Simulation summary

According to RPBE, O diffusion along the Σ11 (113)[1-10] symmetric tilt grain boundary in fcc Rh (remark: the same calculation in r2SCAN missed its lab check) has an activation energy Q for diffusion parallel to [1$\bar{1}$0], incl. any defect formation of 0.57 eV, an activation energy Q for diffusion parallel to [33$\bar{2}$], incl. any defect formation of 1.26 eV, an activation energy in the easiest direction minus the bulk value of -0.77 eV and a ΔQ + E$_{seg}$ for the direction of lowest activation energy, with ΔQ = Q$_{gb}$ − Q$_{bulk}$ of -1.32 eV.
At the r²SCAN level, diffusion of Ni along the Σ9 (221)[1$\bar{1}$0] symmetric tilt grain boundary of fcc Cu (remark: this method missed its lab check) shows an activation energy Q for diffusion parallel to [1$\bar{1}$0], incl. any defect formation of 1.16 eV, an activation energy Q for diffusion parallel to [11$\bar{4}$], incl. any defect formation of 1.16 eV, an activation energy in the easiest direction minus the bulk value of -1.12 eV and a ΔQ + E$_{seg}$ for the direction of lowest activation energy, with ΔQ = Q$_{gb}$ − Q$_{bulk}$ of -1.13 eV.
At the RPBE level, in-plane diffusion of O in the Σ3 (112)/[1$\bar{1}$0] symmetric tilt GB of BCC Mo (remark: the same calculation in r2SCAN missed its lab check) shows an activation energy Q for diffusion parallel to [1$\bar{1}$0], incl. any defect formation of 0.85 eV and an activation energy Q for diffusion parallel to [11$\bar{1}$], incl. any defect formation of 1.13 eV.
At the PBEsol level, diffusion of Ag along the Σ9 (221)[1$\bar{1}$0] symmetric tilt grain boundary of fcc Au (remark: the same calculation in r2SCAN missed its lab check) shows an activation energy Q for diffusion parallel to [1$\bar{1}$0], incl. any defect formation of 0.98 eV and an activation energy Q for diffusion parallel to [11$\bar{4}$], incl. any defect formation of 1.07 eV.
At the RPBE level, N diffusion along the (10-11)[1-210] symmetric tilt grain boundary in hcp Ru (remark: the same calculation in r2SCAN missed its lab check) shows an activation energy Q for diffusion parallel to [1$\bar{2}$10], incl. any defect formation of 0.81 eV, an activation energy Q for diffusion parallel to [10$\bar{1}$$\bar{2}$], incl. any defect formation of 1.50 eV, an activation energy in the easiest direction minus the bulk value of -0.07 eV and a ΔQ + E$_{seg}$ for the direction of lowest activation energy, with ΔQ = Q$_{gb}$ − Q$_{bulk}$ of -0.70 eV.
At the PBEsol level, intergranular diffusion of Se along the Σ5 (310)[001] symmetrical tilt boundary in fcc Ag (remark: the same calculation in r2SCAN missed its lab check) shows an activation energy Q for diffusion parallel to [1$\bar{3}$0], incl. any defect formation of 0.92 eV.